Calculated properties

HSE06 run on orthorhombic CaNiIn2 (space group #63) finished: N(E) within ~0.4 eV of EF = 0.349 states/eV per atom
r²SCAN run on tetragonal NiPdSi4 (space group #123) finished: N(E) within ~0.4 eV of EF = 0.272 states/eV per atom
SG4 run on monoclinic ordered Ba2Zn0.5Cd0.5 (space group #10) finished: N(E) within ~0.4 eV of EF = 1.004 states/eV per atom
WC run on LaAg3Al2 (space group P6/mmm) finished: N(E) within ~0.4 eV of EF = 0.576 states/eV per atom
PBEsol run on monoclinic ordered ZrPtSTe1.5Se1.5 (space group #8) finished: N(E) within ~0.4 eV of EF = 0.248 states/eV per atom
SCAN run on tetragonal NiPd2Sn (space group #123) finished: N(E) within ~0.4 eV of EF = 0.606 states/eV per atom
PBEsol run on tetragonal ordered Rh2NiAl0.5In2.5 (space group #139) finished: N(E) within ~0.4 eV of EF = 0.442 states/eV per atom, polycrystalline shear modulus in the Voigt-Reuss-Hill approximation = 59.78 GPa, VRH-averaged elastic modulus E = 160.1 GPa, C11 = 255.3 GPa, C12 = 103.4 GPa, C13 = 143.2 GPa
r²SCAN run on YSnSb2 (space group P4/mmm) finished: N(E) within ~0.4 eV of EF = 0.466 states/eV per atom
r²SCAN run on orthorhombic La6Al3Zn2Cd (space group #65) finished: N(E) within ~0.4 eV of EF = 0.748 states/eV per atom, max. Γ phonon freq. (computed cell) = 228.3 cm-1, energy of mixing ΔE_mix (reference states: La2AlCd and La2AlZn, both in space group P4/mmm) = 6.567 meV per atom
HISS run on cubic NiIn2 (space group #225) (remark: doubtful) finished: N(E) within ~0.4 eV of EF = 0.295 states/eV per atom
optB88-vdW run on tetragonal ordered CeMnSi0.25Ge0.75 (space group #107), at 20 gigapascals finished: N(E) within ~0.4 eV of EF = 1.722 states/eV per atom
r²SCAN run on trigonal NbWIrO9 (space group #156) finished: N(E) within ~0.4 eV of EF = 0.325 states/eV per atom
r²SCAN run on orthorhombic YPtAuAg (space group #22) finished: N(E) within ~0.4 eV of EF = 0.426 states/eV per atom, max. Γ phonon freq. (computed cell) = 199.5 cm-1
optB88-vdW run on orthorhombic Zr3PdPt2Zn3In3 (space group #44), at 20 gigapascals finished: N(E) within ~0.4 eV of EF = 0.338 states/eV per atom
vdW-DF-C09 run on trigonal Ta3TiV2C6 (space group #156) finished: N(E) within ~0.4 eV of EF = 0.401 states/eV per atom
r²SCAN run on Mg3InSc4Ni2 (space group Amm2) finished: N(E) within ~0.4 eV of EF = 0.535 states/eV per atom, max. Γ phonon freq. (computed cell) = 276.6 cm-1